Simulation summary

| Formula | Symmetry | System | Functional | Result |
|---|---|---|---|---|
| tetragonal Sc5Zn2Sn | I4/mcm | - | r²SCAN | (ρλ)_max (worst transport axis) 57.4 ×10⁻¹⁶ Ω m² |
| Y3PtAl3Sn2 | P-62m | - | r²SCAN | absorptive part of the interband relative permittivity at 3 eV 19; absorptive part of the interband relative permittivity at 5 eV 7.6 |
| YRh2Sb2 | P4/nmm | 121Sb Mössbauer spectrum | r²SCAN | average Mössbauer isomer shift (IS) referenced to InSb 1.94 mm/s |
| monoclinic BiAl(PO4)2 | C2/m | - | r²SCAN | stiffness matrix element C46 -7.2 GPa |
| RbCdUBr6 | P-31c | - | r2SCAN+U | net spin moment 0.33 μB/atom |
| thortveitite-type Ca2As2O7 | C2/m | - | r²SCAN | CBM effective mass 0.54 m_0 |
| orthorhombic VMoB2 | Pmc2_1 | - | r²SCAN | E_f -0.72 eV per atom |
| monoclinic C13H7F6N5 | C2/c | - | r2SCAN + SOC | spin splitting ΔEVB 0.00 meV; linear spin-splitting coefficient for holes 0.00 eV Å; spin splitting ΔCB 0.00 meV; conduction-band spin-splitting constant α 0.00 eV Å |